Calculated properties

* ferroelectric orthorhombic hafnia, fluorine-fluorine pair (F_{O}–F_{O}), charge +1, spin 1/2, on the O site with 3 Hf at a mean 2.10 Å and the O site with 3 Hf at a mean 2.10 Å, about C1 symmetry, nucleus: Hf with 5 O at 2.05 to 2.31 Å and 2 F at 2.17 to 2.31 Å, with the most spin: HSE06 hybrid DFT (remark: hardly checked against measurements for such a metal; this charge is never the stable one; the electron may be partly the host's own; the orbital term is left out, and may be large; the isotropic part lacks core polarization) A_iso(¹⁷⁷Hf) -16.5 MHz, dipolar ¹⁷⁷Hf hyperfine coupling constant T (A∥ = a_iso + 2T) 7.57 MHz